Calculated properties

DFT-PBEsol gives F diffusion along the coincidence interface of Cu(111) with bcc Ta(110) (matched at 14:10 surface cells, rotated by 10.2°, Ta strained by 3.1% and -2.7%) (remark: the same calculation in r2SCAN missed its lab check; an idealized interface) a segregation energy referenced to the solute's lowest-energy site in bulk Cu (negative values favor segregation) of -1.68 eV.
DFT-PBEsol predicts that Ti diffusion along the Σ3 (111)[1-10] symmetric tilt grain boundary in fcc Cu (remark: the same calculation in r2SCAN missed its lab check) has a segregation energy referenced to the solute's lowest-energy site in bulk Cu (negative values favor segregation) of 0.02 eV.
RPBE gives Zn diffusion along the coincidence interface of Cu(111) with Ta-terminated WC-type TaN(0001) (matched at 4:3 surface cells, rotated by 30°, TaN strained by -0.6% and -0.6%) (remark: the same calculation in r2SCAN missed its lab check; an idealized interface) a segregation energy referenced to the solute's lowest-energy site in bulk Cu (negative values favor segregation) of -0.05 eV.
DFT-r2SCAN gives Zr diffusion along the coincidence interface of Cu(111) with C-terminated 3C-SiC(-1-1-1) (matched at 13:9 surface cells, rotated by 13.9°, SiC strained by -1.4% and -1.4%) (remark: this method missed its lab check; an idealized interface) a segregation energy referenced to the solute's lowest-energy site in bulk Cu (negative values favor segregation) of -2.07 eV.
RPBE predicts that C diffusion along the coincidence interface of Cu(001) with TiN(001) (matched at 13:9 surface cells, rotated by 33.7°, TiN strained by 1.5% and 1.5%) (remark: the same calculation in r2SCAN missed its lab check; an idealized interface) has a segregation energy referenced to the solute's lowest-energy site in bulk Cu (negative values favor segregation) of -1.09 eV.
r2SCAN+rVV10 predicts that C diffusion along the coincidence interface of Cu(111) with two sheets of graphene (matched at 12:13 surface cells, rotated by 16.1°, graphene strained by -1.5% and -1.5%) (remark: the same calculation in r2SCAN missed its lab check; an idealized interface) has a segregation energy referenced to the solute's lowest-energy site in bulk Cu (negative values favor segregation) of -0.25 eV.